{"formula": "reactant complex of the gas-phase reaction Hf(N(CH3)2)4 + Si(NH2)4 → Hf(NHSi(NH2)3)(N(CH3)2)3 + HN(CH3)2", "case": "singlet; second reactant: a molecular model of an amino group; surface modeled: silicon nitride", "xc": "r²SCAN-D4//ωB97X-D3(BJ)", "remark": "not checked against measurements", "enthalpy at 298 K relative to the separated reactants [kJ/mol]": -63.9}